Simulation summary

crystal  symmetry  case  method  result
Cd$_2$HgF$_6$  Immm  -2% isotropic strain within the (100) plane  LDA  longest Cd–neighbour distance in the first coordination sphere 2.327 Å; out-of-plane strain normal to (100) 2.695 %
ordered Cd$_{0.75}$Zn$_{0.25}$Te$_{0.5}$Se$_{0.5}$  Cmm2  -  LDA  longest Cd–neighbour distance in the first coordination sphere 2.756 Å